Computed values

Task: estimate the vdW-DF2 result for EtCOOH adsorbed on bare Rh(111) (not dissociated, surface concentration 1.01E14 cm-2).
Answer: shortest bond from adsorbate O to surface Rh 2.24 Å